{"formula": "hydrolysis of the Ta–O bond in the Ta2O5 cluster model TaO(OH)2-OTaO(OH)2 by H2O in aqueous solution", "case": "hydrolysis in pure water, 4 additional explicit water molecules", "xc": "PBE0-D3(BJ)/SMD//B3LYP-D4", "remark": "this method missed its lab check; includes the metal's uptake of water; the metal may hold too few waters; forms with a further bridge, which can be much lower, were left out", "Gibbs free energy of association of the separated reactants into the reactant complex at 25 °C [kJ mol⁻¹]": -78.7, "free energy change from the separate reactants to the Ta-O bond-breaking transition state at 25 °C [kJ mol⁻¹]": -17.4, "Gibbs free energy of the product complex relative to the separated reactants at 25 °C [kJ mol⁻¹]": -41.7}
{"formula": "Si-N bond breaking in silicon nitride (modeled by the cluster SiH(OH)2-NHSiH3) by an aqueous etchant of HF plus HCl", "case": "reactants plus 3 explicit H2O, preformed etchant complex conc. 1 M, associative mechanism", "xc": "DLPNO-CCSD(T)/CBS//B3LYP-D4 plus ωB97M-V/SMD solvation", "remark": "this method missed its lab check", "Gibbs free energy of association of the separated reactants into the reactant complex at 25 °C [kJ mol⁻¹]": 3.0, "Gibbs energy of activation for TS1 measured from the separated reactants (Si-F formation and H transfer, 25 °C) [kJ mol⁻¹]": 25.0, "Gibbs free energy of the intermediate (adduct) relative to the separated reactants at 25 °C [kJ mol⁻¹]": -29.8, "free energy of the second transition state (Si–N bond breaking) relative to the isolated reactants at 25 °C [kJ mol⁻¹]": -27.5, "Gibbs free energy of the product complex relative to the separated reactants at 25 °C [kJ mol⁻¹]": -83.5}
{"formula": "Si-Si bond oxidation in an aqueous medium with HO2⁻ as the oxidant (silicon represented by a SiF3-SiH2SiH3 cluster)", "case": "multistep oxidation in 1 M etchant with 3 extra explicit solvent waters", "xc": "ωB97M-V/SMD//B3LYP-D4", "remark": "this method missed its lab check", "Gibbs free energy of association of the separated reactants into the reactant complex at 25 °C [kJ mol⁻¹]": 15.8, "G(first intermediate, adduct) − G(separated reactants) at 25 °C [kJ mol⁻¹]": -67.4, "ΔG(TS2) vs. separated reactants (Si–O formation, 3 H transfers, 25 °C) [kJ mol⁻¹]": -2.6, "Gibbs free energy of the second intermediate (adduct) relative to the separated reactants at 25 °C [kJ mol⁻¹]": -38.0, "Gibbs energy ΔG of the Si–O bond-breaking transition state TS3 at 25 °C referenced to infinitely separated reactants [kJ mol⁻¹]": -37.7, "ΔG(separated reactants → adduct IM3) at 25 °C [kJ mol⁻¹]": -62.1}
{"formula": "the aqueous cleavage of the Si-Si bond of Si(SiH3)(OH)2-SiH3 (a cluster model of silicon) by HF with H3O⁺", "case": "3 further explicit waters, etchant at 1 mol/L, its parts already together, associative path", "xc": "PBE0-D3(BJ)/SMD//B3LYP-D4", "remark": "this method missed its lab check", "Gibbs free energy of association of the separated reactants into the reactant complex at 25 °C [kJ mol⁻¹]": 16.1}
{"formula": "Si-O bond breaking by HF2⁻(aq) in SiO2 modeled as a Si(OSiH3)(OH)2-OSiH3 cluster", "case": "etchant at 1 mol/L, no additional explicit waters, associative path", "xc": "PBE0-D3(BJ)/SMD//B3LYP-D4", "remark": "this method missed its lab check; with so few waters the separated reactants lie too high, so the etchant seems too reactive", "Gibbs free energy of association of the separated reactants into the reactant complex at 25 °C [kJ mol⁻¹]": -6.7, "ΔG‡(TS1) vs. separated reactants (Si–F formation, 25 °C) [kJ mol⁻¹]": 34.8, "Gibbs free energy of the intermediate (adduct) relative to the separated reactants at 25 °C [kJ mol⁻¹]": 21.9, "relative Gibbs energy of TS2 (Si-O cleavage and H transfer, 25 °C, separated reactants = 0) [kJ mol⁻¹]": 37.6, "Gibbs free energy of the product complex relative to the separated reactants at 25 °C [kJ mol⁻¹]": 2.1}
{"formula": "the aqueous cleavage of the Si-As bond of SiH2(OH)-AsH2 (a cluster model of arsenic-doped silicon) by HF2⁻ with NH4⁺", "case": "3 further explicit waters, etchant at 1 mol/L, its parts already together, associative path", "xc": "PBE0-D3(BJ)/SMD//B3LYP-D4", "remark": "this method missed its lab check", "Gibbs free energy of association of the separated reactants into the reactant complex at 25 °C [kJ mol⁻¹]": 16.2, "Gibbs energy of activation for TS1 measured from the separated reactants (Si-F formation and H transfer, 25 °C) [kJ mol⁻¹]": 50.2, "Gibbs free energy of the intermediate (adduct) relative to the separated reactants at 25 °C [kJ mol⁻¹]": 37.8, "Gibbs free energy of the product complex relative to the separated reactants at 25 °C [kJ mol⁻¹]": -57.0}
{"formula": "the aqueous cleavage of the Si-O bond of SiF3-OHf(OH)3 (a cluster model of a silicate of Hf) by F⁻", "case": "3 further explicit waters, etchant at 1 mol/L, associative path", "xc": "LC-ωPBE-D3(BJ)/SMD//B3LYP-D4", "remark": "this method missed its lab check; includes the metal's uptake of water; the metal may hold too few waters; forms with a further bridge, which can be much lower, were left out", "Gibbs free energy of association of the separated reactants into the reactant complex at 25 °C [kJ mol⁻¹]": -37.0, "ΔG‡(TS1) vs. separated reactants (Si–F formation, 25 °C) [kJ mol⁻¹]": -25.1, "G(first intermediate, adduct) − G(separated reactants) at 25 °C [kJ mol⁻¹]": -48.2, "Gibbs free energy of TS2 (2 H transfers) relative to the separated reactants at 25 °C [kJ mol⁻¹]": -12.5, "Gibbs free energy of the second intermediate (adduct) relative to the separated reactants at 25 °C [kJ mol⁻¹]": -27.2, "free energy of the third transition state (Si–O bond forming, hydrogen transfer) with respect to the isolated reactants at 25 °C [kJ mol⁻¹]": -8.9}
{"formula": "Ge-Si bond breaking by HF2⁻(aq) in SiGe modeled as a GeH2(SiH3)-SiH3 cluster", "case": "explicit solvation by 2 extra waters, 1 molar etchant, direct channel, not via an adduct", "xc": "DLPNO-CCSD(T)/CBS//B3LYP-D4 plus ωB97M-V/SMD solvation", "remark": "this method missed its lab check", "Gibbs free energy of association of the separated reactants into the reactant complex at 25 °C [kJ mol⁻¹]": 29.4, "free energy of activation (ΔG‡) measured from the separate reactants for Ge-Si bond rupture accompanied by Ge-F bond formation and hydrogen transfer at 25 °C [kJ mol⁻¹]": 173.6, "Gibbs free energy of the product complex relative to the separated reactants at 25 °C [kJ mol⁻¹]": 29.3}
{"formula": "aqueous-phase hydrolysis of the Ga-O linkage by H3O⁺ in the Ga(OH)F(H2O)-OGa(OH)2(H2O) cluster representing Ga2O3", "case": "3 extra explicit H2O, [etchant] = 1 M, hydrolysis pathway", "xc": "PBE0-D3(BJ)/SMD//B3LYP-D4", "remark": "this method missed its lab check; includes the metal's uptake of water; the metal may hold too few waters; forms with a further bridge, which can be much lower, were left out", "Gibbs free energy of association of the separated reactants into the reactant complex at 25 °C [kJ mol⁻¹]": -26.6, "free energy change from the separate reactants to the Ga-O bond-breaking transition state at 25 °C [kJ mol⁻¹]": 19.7, "Gibbs free energy of the product complex relative to the separated reactants at 25 °C [kJ mol⁻¹]": -16.8}
{"formula": "F⁻-mediated splitting of InCl2(H2O)-NHIn(OH)2(H2O) (InN model cluster) at its In–N bond under aqueous conditions", "case": "3 extra explicit H2O, [etchant] = 1 M, incoming ligand coordinates to the metal first", "xc": "LC-ωPBE-D3(BJ)/SMD//B3LYP-D4", "remark": "this method missed its lab check; includes the metal's uptake of water; the metal may hold too few waters; forms with a further bridge, which can be much lower, were left out", "Gibbs free energy of association of the separated reactants into the reactant complex at 25 °C [kJ mol⁻¹]": -12.8, "ΔG‡(TS1) vs. separated reactants (In–F formation, 25 °C) [kJ mol⁻¹]": 13.4, "Gibbs free energy of the intermediate (bond intact, new non-water ligand on the metal) relative to the separated reactants at 25 °C [kJ mol⁻¹]": -21.4, "free energy of the second transition state (In–N bond breaking) relative to the isolated reactants at 25 °C [kJ mol⁻¹]": 52.4, "Gibbs free energy of the product complex relative to the separated reactants at 25 °C [kJ mol⁻¹]": -31.7}
{"formula": "aqueous oxidation of the Si-C bond in Si(OH)2F-CH2SiH3, a cluster model of SiC or SiCO, by H2O2 with F⁻", "case": "+3 explicit H2O, [preassociated etchant] = 1 M, stepwise oxidation", "xc": "LC-ωPBE-D3(BJ)/SMD//B3LYP-D4", "remark": "this method missed its lab check", "Gibbs free energy of association of the separated reactants into the reactant complex at 25 °C [kJ mol⁻¹]": 8.3, "Gibbs energy of activation for TS1 measured from the separated reactants (Si-O formation and H transfer, 25 °C) [kJ mol⁻¹]": 52.1, "Gibbs free energy of the intermediate (adduct) relative to the separated reactants at 25 °C [kJ mol⁻¹]": 44.4, "ΔG of TS2 relative to the separated reactants (C–O formation, Si–C and O–O cleavage, H transfer, 25 °C) [kJ mol⁻¹]": 167.1, "Gibbs free energy of the product complex relative to the separated reactants at 25 °C [kJ mol⁻¹]": -294.6}
{"formula": "aqueous cleavage of the Ti-N bond of Ti(OOH)(OH)2-NHTi(OH)3 (a cluster model of titanium nitride in peroxide) by H2O2 (keeping its O-O bond)", "case": "3 extra explicit H2O, [etchant] = 1 M, incoming ligand coordinates to the metal first", "xc": "PBE0-D3(BJ)/SMD//B3LYP-D4", "remark": "this method missed its lab check; includes the metal's uptake of water; the metal may hold too few waters; forms with a further bridge, which can be much lower, were left out", "Gibbs free energy of association of the separated reactants into the reactant complex at 25 °C [kJ mol⁻¹]": 9.3, "ΔG‡(TS1) vs. separated reactants (Ti–O formation, 25 °C) [kJ mol⁻¹]": 39.2, "relative free energy ΔG of IM1 at 25 °C (bond still intact, new ligand other than water at the metal centre, separated reactants taken as zero) [kJ mol⁻¹]": 5.7, "Gibbs free energy of the second intermediate (bond intact, new non-water ligand on the metal) relative to the separated reactants at 25 °C [kJ mol⁻¹]": -17.8, "ΔG‡ for H transfer via TS3 measured from the separated reactants at 25 °C [kJ mol⁻¹]": -8.0, "IM3 free energy (ΔG) measured from the separate reactants at 25 °C with a new group other than water attached to the metal before bond cleavage [kJ mol⁻¹]": -44.1}